Calculated properties

the gas-phase ion-pair formation e⁻ + InF2(NH2) → InF(NH2)⁺ + F⁻ + e⁻ by B2GP-PLYP-D3(BJ)//ωB97X-D3(BJ) (remark: not checked against measurements) -> thermochemical threshold energy at 0 K 8.99 eV
gas-phase dissociative electron attachment e⁻ + Ru(allyl)(CO) → Ru(allyl)⁻ + CO by CCSD(T)//ωB97X-D3(BJ) (remark: not checked against measurements; some of this molecule's thresholds have a large triples correction; a ground state's spin is unsure; lacks the spin-orbit correction) -> thermochemical threshold energy at 0 K 1.64 eV
the gas-phase dissociative ionization e⁻ + SbOBr → SbBr⁺ + O + 2 e⁻ by ωB97M-V//ωB97X-D3(BJ) (remark: not checked against measurements) -> thermochemical threshold energy at 0 K 12.49 eV
electron-impact polar dissociation of ZnH gas to H⁻ + Zn⁺ by B2GP-PLYP-D3(BJ)//ωB97X-D3(BJ) (remark: not checked against measurements) -> thermochemical threshold energy at 0 K 9.59 eV
gas-phase dissociative electron attachment e⁻ + NiCl2(OMe2) → NiCl(OMe2)⁻ (as loosely held pieces) + Cl by PBE0-D3(BJ)//ωB97X-D3(BJ) (remark: not checked against measurements; a ground state's spin is unsure) -> thermochemical threshold energy at 0 K 3.07 eV
gas-phase dissociative electron attachment e⁻ + AlH2(OiPr) → AlH2 + OiPr⁻ by B2GP-PLYP-D3(BJ)//ωB97X-D3(BJ) (remark: not checked against measurements) -> thermochemical threshold energy at 0 K 3.27 eV
process TiCl4(NH3)(g) + e⁻ → TiCl3(NH3)(g) + Cl⁺(g) + 2e⁻ by B2GP-PLYP-D3(BJ)//ωB97X-D3(BJ) (remark: not checked against measurements) -> thermochemical threshold energy at 0 K 16.27 eV
GeBr3⁺ + I + 2e⁻ channel in electron ionization of gaseous GeBr3I by ωB97M-V//ωB97X-D3(BJ) (remark: not checked against measurements) -> thermochemical threshold energy at 0 K 10.44 eV
reaction CF3OCH3(g) + e⁻ → CF3O⁻(g) + CH3(g), parent molecule: methyl trifluoromethyl ether by ωB97M-V//ωB97X-D3(BJ) (remark: not checked against measurements) -> thermochemical threshold energy at 0 K -0.34 eV
gas-phase dissociative electron attachment e⁻ + Pd(allyl)2 → Pd(allyl) + allyl⁻ by ωB97M-V//ωB97X-D3(BJ) (remark: not checked against measurements) -> thermochemical threshold energy at 0 K 2.38 eV
reaction LaCl3(PH3)(g) + e⁻ → LaCl3⁻(g) + PH3(g) by ωB97M-V//ωB97X-D3(BJ) (remark: not checked against measurements) -> thermochemical threshold energy at 0 K -0.72 eV
the gas-phase dissociative ionization e⁻ + MoClI → MoI⁺ + Cl + 2 e⁻ by PBE0-D3(BJ)//ωB97X-D3(BJ) (remark: not checked against measurements) -> thermochemical threshold energy at 0 K 11.64 eV
gas-phase ion-pair formation e⁻ + GaMe2(iPr) → GaMe2⁺ + iPr⁻ + e⁻ by B2GP-PLYP-D3(BJ)//ωB97X-D3(BJ) (remark: not checked against measurements) -> thermochemical threshold energy at 0 K 9.03 eV
the gas-phase dissociative electron attachment e⁻ + TiCp(NMe2) → Ti(NMe2)⁻ + Cp by r2SCAN-D4//ωB97X-D3(BJ) (remark: not checked against measurements) -> thermochemical threshold energy at 0 K 3.72 eV
CrOCl3⁺ + Cl + 2e⁻ channel in electron ionization of gaseous CrOCl4 by r2SCAN-D4//ωB97X-D3(BJ) (remark: not checked against measurements; the double hybrid and the other functionals disagree) -> thermochemical threshold energy at 0 K 10.38 eV
gas-phase dissociative ionization e⁻ + AlMe(OSiMe3) → AlMe⁺ + OSiMe3 + 2 e⁻ by CCSD(T)//ωB97X-D3(BJ) (remark: not checked against measurements) -> thermochemical threshold energy at 0 K 12.12 eV
dissociative attachment process e + CF3CN → F + CF2CN⁻ in the gas phase, parent molecule: trifluoroacetonitrile by r2SCAN-D4//ωB97X-D3(BJ) (remark: not checked against measurements) -> thermochemical threshold energy at 0 K 3.06 eV
gas-phase dissociative electron attachment e⁻ + AlMe2(nPr) → AlMe2 + nPr⁻ by ωB97M-V//ωB97X-D3(BJ) (remark: not checked against measurements) -> thermochemical threshold energy at 0 K 3.49 eV
process LaOF(g) + e⁻ → LaO(g) + F⁺(g) + 2e⁻ by CCSD(T)//ωB97X-D3(BJ) (remark: not checked against measurements) -> thermochemical threshold energy at 0 K 23.36 eV
process NbOBr3(g) + e⁻ → NbOBr2(g) + Br⁺(g) + 2e⁻ by CCSD(T)//ωB97X-D3(BJ) (remark: not checked against measurements; some of this molecule's thresholds have a large triples correction) -> thermochemical threshold energy at 0 K 15.46 eV
dissociative attachment process e + BBr2(SH) → Br + BBr(SH)⁻ in the gas phase by PBE0-D3(BJ)//ωB97X-D3(BJ) (remark: not checked against measurements) -> thermochemical threshold energy at 0 K 3.09 eV
dissociative attachment process e + HfH2 → H + HfH⁻ in the gas phase by CCSD(T)//ωB97X-D3(BJ) (remark: not checked against measurements) -> thermochemical threshold energy at 0 K 2.53 eV
the gas-phase dissociative electron attachment e⁻ + BF3(SMe2) → BF2(SMe2) + F⁻ by ωB97M-V//ωB97X-D3(BJ) (remark: not checked against measurements) -> thermochemical threshold energy at 0 K 3.94 eV
electron attachment to an isolated As(NH2)3 molecule with dissociation into neutral As(NH2)2 and the NH2⁻ anion by r2SCAN-D4//ωB97X-D3(BJ) (remark: not checked against measurements) -> thermochemical threshold energy at 0 K 2.27 eV